r²SCAN run on Sc2CoSiGe [C2/m] finished: atomic volume = 16.3 Å³ per atom
GW (G0W0@PBEsol) run on CaAuBiSe3 [P2_1/m, #11], (010) face, t_film = 6.0 Å finished: computed VBM–CBM gap = 3.06 eV
mTASK run on SrMgAg2Ga2 [P-3m1, #164] finished: computed VBM–CBM gap = 0.00 eV
SevenNet-l3i5 (machine-learned potential) run on Mg4TiIn [Amm2, #38] finished: isotropic shear modulus μ (Hill approximation) = 10.81 GPa, polycrystalline Young's modulus (Hill) = 29.62 GPa, highest phonon frequency at q = 0 for the cell used in the calculation = 222.7 cm⁻¹, E_mix (ref. Ti5In and Mg5In, both Amm2) = 126.8 meV/atom, isotropic Poisson ratio (VRH) = 0.370, speed of sound (longitudinal, polycrystalline) = 3.985 km s⁻¹